First-principles data

Hf2ZrCoNi2Al3 (Amm2) by r²SCAN → mean distance from Hf to its 11 nearest neighbours 2.845 Å
HfZr2CoNi2Al3 (Amm2) by r²SCAN → mean distance from Hf to its 11 nearest neighbours 2.849 Å